First-principles data

According to DFT-HSE06, the NiRu4Y5 (110) surface [P4/mmm, no. 123] (d_slab = 7.1 Å) has a calculated electronic band gap of 0.00 eV.